Within DFT (r2SCAN), ZrCoSi (space group Pnma) (-3% (100) biaxial strain) is found to have a calculated band gap of 0.00 eV.